First-principles data

gas-phase ion-pair formation e⁻ + SiCl(NMe2)2 → SiCl(NMe2)⁺ + NMe2⁻ + e⁻ by B2GP-PLYP-D3(BJ)//ωB97X-D3(BJ) (remark: not checked against measurements) => 0 K thermochemical limit for the reaction 9.97 eV
dissociation of an isolated SbFCl molecule into SbCl and F⁻ upon capture of a free electron by r²SCAN-D4//ωB97X-D3(BJ) (remark: not checked against measurements) => 0 K thermochemical limit for the reaction 1.10 eV
dissociation of an isolated InF₂ molecule into InF and F⁻ upon capture of a free electron by ωB97M-V//ωB97X-D3(BJ) (remark: not checked against measurements) => 0 K thermochemical limit for the reaction -0.78 eV
dissociative (e,2e) reaction of gas-phase ZnCl(OAc) leading to neutral ZnCl and structurally rearranged OAc⁺ by B2GP-PLYP-D3(BJ)//ωB97X-D3(BJ) (remark: not checked against measurements) => 0 K thermochemical limit for the reaction 11.94 eV
dissociation of an isolated CHF₂O molecule into HCOF and F⁻ upon capture of a free electron, parent molecule: difluoromethoxy radical by ωB97M-V//ωB97X-D3(BJ) (remark: not checked against measurements) => 0 K thermochemical limit for the reaction -2.18 eV
electron-induced dipolar dissociation of gaseous FeOF₂ into O⁻ and FeF₂⁺ by PBE0-D3(BJ)//ωB97X-D3(BJ) (remark: not checked against measurements; the double hybrid and the other functionals disagree) => 0 K thermochemical limit for the reaction 11.49 eV
reaction SnH₂Br(g) + e⁻ → SnH₂⁻(g) + Br(g) by B2GP-PLYP-D3(BJ)//ωB97X-D3(BJ) (remark: not checked against measurements) => 0 K thermochemical limit for the reaction 1.19 eV
dissociation of an isolated GeH₂Cl₂ molecule into GeHCl₂ and H⁻ upon capture of a free electron by r²SCAN-D4//ωB97X-D3(BJ) (remark: not checked against measurements) => 0 K thermochemical limit for the reaction 2.58 eV
gas-phase electron-impact dissociative ionization GaCl + e⁻ → Ga⁺ + Cl + 2e⁻ by ωB97M-V//ωB97X-D3(BJ) (remark: not checked against measurements) => 0 K thermochemical limit for the reaction 10.67 eV
electron-induced dipolar dissociation of gaseous InHI₂ into H⁻ and InI₂⁺ by PBE0-D3(BJ)//ωB97X-D3(BJ) (remark: not checked against measurements) => 0 K thermochemical limit for the reaction 9.37 eV
gas-phase ion-pair formation e⁻ + AlCl2(OtBu) → AlCl(OtBu)⁺ (rearranged) + Cl⁻ + e⁻ by B2GP-PLYP-D3(BJ)//ωB97X-D3(BJ) (remark: not checked against measurements) => 0 K thermochemical limit for the reaction 8.46 eV
dissociative electron ionisation of an isolated GeBr₃I molecule giving neutral GeBr₂I, Br⁺ and 2 outgoing electrons by PBE0-D3(BJ)//ωB97X-D3(BJ) (remark: not checked against measurements) => 0 K thermochemical limit for the reaction 14.72 eV